Simulation summary

DD-r2SCANH predicts that perovskite DyGaO₃ (remark: 4f levels left out) has a DD-r2SCANH minimum direct gap minus fundamental gap of 0.00 eV.
DFT-r2SCAN gives RbHSeO₃ [P1̄] a shear modulus of elasticity of 13 GPa and an elastic modulus of 32 GPa.
DFT-r2SCAN gives Mn₂Co₃Si [P6₃/mmc] a magnetic moment of 2.1 μ_B/atom.
DFT-r2SCAN gives Na2CN2 [C2/m] a formation energy from the elements of -0.6 eV atom⁻¹.
DFT-r2SCAN predicts that Na2CeO3 [C2/c] has a bulk modulus B of 69 GPa.
DFT-r2SCAN gives MgHgSn₂P₄ [I4̄] a first-step gravimetric O₂ capacity of 1.4 %.
r2SCAN+rVV10 gives Zr₄NbTe₄ [I4/m] an average volume per atom of 24 Å³/atom.
r2SCAN+rVV10 gives Ag₃BiTe₄(111) [C2/m] a γ_surf of 0.5 J/m2.